Calculations on a free-standing (001) slab of polar orthorhombic (Pca21) Hf₀.₅Zr₀.₅O₂ with 6 cation layers (polar axis c, Hf and Zr in alternate planes, with 2 NH3 taken up on each face per 26 Å² cell, faces named by its polarization as cut) with one-shot HSE06 on r²SCAN+rVV10 orbitals and geometries (remark: not checked against measurements; the film left that phase as it relaxed, and what it became depends on the search) yield a surface excess energy per unit area relative to the parent crystal and gaseous NH₃ at 0 K, averaged over both sides of 0.653 J m-2 and an energy with respect to the bulk monoclinic (P21/c) phase and isolated NH₃ at 0 K of 246.4 meV per cation.
With LDA on r²SCAN+rVV10 geometries, we obtain for a free-standing (101) slab of polar orthorhombic (Pca21) HfO₂ with 8 cation layers (polar axis c, in-plane lattice relaxed, with areas as cut, bare, faces named by its polarization as cut) (remark: not checked against measurements; the film left that phase as it relaxed, and what it became depends on the search) a slab energy in excess of the bulk crystal divided by the total area of both surfaces of 1.355 J m-2, a relative energy with the bulk monoclinic (P21/c) phase set to zero of 433.4 meV per cation and a vacuum level on the side the polarization points toward minus that on the opposite side of -0.01 eV.
Calculations on a free-standing (001) slab of polar orthorhombic (Pca21) ZrO₂ with 2 cation layers (polar axis c, with 1 × (F⁻ added on the positive face and O replaced by F on the negative face) per 27 Å² cell, faces named by its polarization as cut) with r²SCAN+rVV10 (remark: not checked against measurements; the film left that phase as it relaxed, and what it became depends on the search) yield an area-normalized excess energy ΔE/2A (average of both faces, relative to the crystal and free HF and H₂O at 0 K) of 0.987 J m-2, an energy with respect to the bulk monoclinic (P21/c) phase and isolated HF and H₂O molecules at 0 K of 857.4 meV per cation and a vacuum level on the side the polarization points toward minus that on the opposite side of 0.86 eV.